DFT results

1. La₄RhAg₃ (Pmm2, no. 25), -1.5% (100) biaxial strain: r2SCAN electronic DOS in a window of about ±0.2 eV centered on the Fermi energy 0.836 states/eV per atom, elastic strain energy 2.852 meV per atom, average in-plane normal stress (+ tensile, − compressive) -1.081 GPa
2. cubic BaNbO₃, (110) plane strained biaxially by +2%, remaining dimensions unchanged: r2SCAN electronic DOS in a window of about ±0.2 eV centered on the Fermi energy 0.269 states/eV per atom, elastic strain energy 13.11 meV per atom, average in-plane normal stress (+ tensile, − compressive) 7.719 GPa
3. sodium tin trichloride (Cm, no. 8): PBEsol lowest q = 0 optical phonon frequency ν_opt (minus sign if imaginary) 46.10 cm^-1, average high-frequency dielectric constant 3.541, long-wavelength refractive index n_∞ averaged over polarisation directions 1.882
4. Cs₃SO₄F (P-43m, no. 215): HSE06 formation enthalpy -2.14 eV per atom